CH2CH* → CH2* + CH* on Ir(211) | harmonic transition-state theory on r2SCAN+rVV10//rev-vdW-DF2 (remark: the same calculation in rev-vdW-DF2 missed its lab check on barriers) | log10 k_f(200 °C) in s⁻¹: 0.8 | log10 k_f(300 °C) in s⁻¹: 2.9 | log10 k_f(400 °C) in s⁻¹: 4.4 | lg(k_rev/s⁻¹) at 300 °C, site-normalised, unit coverages: -0.2
the reaction HI* → H* + I* on Ru(0001) | harmonic transition-state theory on optB88-vdW//rev-vdW-DF2 (remark: the same calculation in rev-vdW-DF2 missed its lab check on barriers; the path may rise further; only an estimate, as no saddle converged) | log10 k_f(200 °C) in s⁻¹: 12.4 | log10 k_f(300 °C) in s⁻¹: 12.4 | log10 k_f(400 °C) in s⁻¹: 12.4 | lg(k_rev/s⁻¹) at 300 °C, site-normalised, unit coverages: -6.7 | log10 of the reactive sticking coefficient at 300 °C: 0.0
reaction Ti(CH3)* → Ti* + CH3* on Si-terminated TiSi(210) (axes b < c < a) | harmonic transition-state theory on rev-vdW-DF2 (remark: this method missed its lab check on barriers) | log10 k_f(200 °C) in s⁻¹: 1.9 | log10 k_f(300 °C) in s⁻¹: 3.9 | log10 k_f(400 °C) in s⁻¹: 5.3 | lg(k_rev/s⁻¹) at 300 °C, site-normalised, unit coverages: 10.7
CHCCCH2CHCO(ads) → CHCCCH2CHC(ads) + O(ads) on the Rh(211) surface | harmonic transition-state theory on RPBE//rev-vdW-DF2 | log10 k_f(200 °C) in s⁻¹: -3.9 | log10 k_f(300 °C) in s⁻¹: -1.2 | log10 k_f(400 °C) in s⁻¹: 0.7 | lg(k_rev/s⁻¹) at 300 °C, site-normalised, unit coverages: -3.0
CCHC(CHC)CHC* → CCHCCHC* + CHC* on Ni(111) | harmonic transition-state theory on r2SCAN+rVV10//rev-vdW-DF2 (remark: the same calculation in rev-vdW-DF2 missed its lab check on barriers) | log10 k_f(200 °C) in s⁻¹: 1.6 | log10 k_f(300 °C) in s⁻¹: 3.8 | log10 k_f(400 °C) in s⁻¹: 5.2 | lg(k_rev/s⁻¹) at 300 °C, site-normalised, unit coverages: 4.2
dissociation of SiF3N(CH3)2* into SiF2N(CH3)2* and F* on Si-terminated hexagonal MoSi2(10-11) | harmonic transition-state theory on rev-vdW-DF2 (remark: this method missed its lab check on barriers) | log10 k_f(200 °C) in s⁻¹: 0.4 | log10 k_f(300 °C) in s⁻¹: 2.2 | log10 k_f(400 °C) in s⁻¹: 3.4 | lg(k_rev/s⁻¹) at 300 °C, site-normalised, unit coverages: -1.7 | log10 of the reactive sticking coefficient at 300 °C: -10.7
dissociation of adsorbed CH2 into CH* and H* on Si-terminated TaSi2(10-12) | harmonic transition-state theory on optB88-vdW//rev-vdW-DF2 (remark: the same calculation in rev-vdW-DF2 missed its lab check on barriers; the surface itself rearranges) | log10 k_f(200 °C) in s⁻¹: 7.7 | log10 k_f(300 °C) in s⁻¹: 8.6 | log10 k_f(400 °C) in s⁻¹: 9.3
CH3CH(CH3)NC(CH3)NC(CH3)CH3* -> CH3CH(CH3)NC(CH3)NC(CH2)CH3* + H* on δ-Ni2Si(100) with Ni termination, in the b < a < c setting | harmonic transition-state theory on optB88-vdW//rev-vdW-DF2 (remark: the same calculation in rev-vdW-DF2 missed its lab check on barriers) | log10 k_f(200 °C) in s⁻¹: 6.8 | log10 k_f(300 °C) in s⁻¹: 7.8 | log10 k_f(400 °C) in s⁻¹: 8.5 | lg(k_rev/s⁻¹) at 300 °C, site-normalised, unit coverages: 7.3 | log10 of the reactive sticking coefficient at 300 °C: 0.0
dissociation of Ta(NH2)F2* into Ta(NH2)F* and F* on N-terminated ε-TaN(10-11) | harmonic transition-state theory on r2SCAN+rVV10//rev-vdW-DF2 (remark: the same calculation in rev-vdW-DF2 missed its lab check on barriers) | log10 k_f(200 °C) in s⁻¹: 7.9 | log10 k_f(300 °C) in s⁻¹: 8.8 | log10 k_f(400 °C) in s⁻¹: 9.4 | lg(k_rev/s⁻¹) at 300 °C, site-normalised, unit coverages: 5.7
reaction of adsorbed acac with adsorbed O to give adsorbed CH3C(O)CHC(CH2)O and OH on Cu(111), acac: acetylacetonate | harmonic transition-state theory on rev-vdW-DF2 (remark: this method missed its lab check on barriers; a lower minimum lies just before the saddle) | log10 k_fwd (s⁻¹ per site, unit coverages) at 200 °C: 7.9 | log10 k_fwd (s⁻¹ per site, unit coverages) at 300 °C: 8.5 | log10 k_fwd (s⁻¹ per site, unit coverages) at 400 °C: 9.0
the reaction MoOF4* → MoF4* + O* on Mo(111) | harmonic transition-state theory on RPBE//rev-vdW-DF2 (remark: it probably has a faster way to split; a reactant or product has no intact minimum; further bonds break past the saddle) | log10 k_f(200 °C) in s⁻¹: 5.3 | log10 k_f(300 °C) in s⁻¹: 6.7 | log10 k_f(400 °C) in s⁻¹: 7.7 | log10 of the reactive sticking coefficient at 300 °C: 0.0
bond cleavage in Mo(NH2)Cl4* yielding Mo(NH)Cl4* and H* on the Mo/N-terminated (001) facet of β-phase Mo2N | harmonic transition-state theory on RPBE//rev-vdW-DF2 | log10 k_f(200 °C) in s⁻¹: 0.3 | log10 k_f(300 °C) in s⁻¹: 2.5 | log10 k_f(400 °C) in s⁻¹: 4.1 | lg(k_rev/s⁻¹) at 300 °C, site-normalised, unit coverages: 1.8
AlBrCl2* → AlBrCl* + Cl* on Al/Sc-terminated Al3Sc(111) | harmonic transition-state theory on r2SCAN+rVV10//rev-vdW-DF2 (remark: the same calculation in rev-vdW-DF2 missed its lab check on barriers) | log10 k_f(200 °C) in s⁻¹: 10.1 | log10 k_f(300 °C) in s⁻¹: 10.5 | log10 k_f(400 °C) in s⁻¹: 10.8 | lg(k_rev/s⁻¹) at 300 °C, site-normalised, unit coverages: 9.3 | log10 of the reactive sticking coefficient at 300 °C: 0.0
formation of CN* and an adsorbed hydrogen atom from CNH* on silicon-terminated C49-type TiSi2(021) (Miller indices for a < c < b) | harmonic transition-state theory on rev-vdW-DF2 (remark: this method missed its lab check on barriers) | log10 k_f(200 °C) in s⁻¹: 4.5 | log10 k_f(300 °C) in s⁻¹: 6.2 | log10 k_f(400 °C) in s⁻¹: 7.4 | lg(k_rev/s⁻¹) at 300 °C, site-normalised, unit coverages: 4.8
HCO* → CO* + H* on the Al-terminated θ-CuAl2(001) surface | harmonic transition-state theory on optB88-vdW//rev-vdW-DF2 (remark: the same calculation in rev-vdW-DF2 missed its lab check on barriers) | log10 k_f(200 °C) in s⁻¹: -1.8 | log10 k_f(300 °C) in s⁻¹: 1.0 | log10 k_f(400 °C) in s⁻¹: 3.1 | lg(k_rev/s⁻¹) at 300 °C, site-normalised, unit coverages: 10.4
the reaction Al(CH3CH(CH2)CH3)(Me-amd)* → Al(Me-amd)* + CH3CH(CH2)CH3* on Al/Ni-terminated NiAl(110), Me-amd: N,N'-dimethylacetamidinate | harmonic transition-state theory on RPBE//rev-vdW-DF2 | log10 k_f(200 °C) in s⁻¹: 5.6 | log10 k_f(300 °C) in s⁻¹: 7.0 | log10 k_f(400 °C) in s⁻¹: 8.0 | lg(k_rev/s⁻¹) at 300 °C, site-normalised, unit coverages: 8.5